DFT results

## Cu<sub>2</sub>ZnSiS<sub>4</sub> (copper zinc silicon sulfide) (#31), element: S
r2SCAN, initial state alone results
mean S 2p3/2 core-electron binding energy (CEBE) neglecting final-state effects: 161.76 eV
range of initial-state S 2p3/2 binding energies across sites: 0.10 eV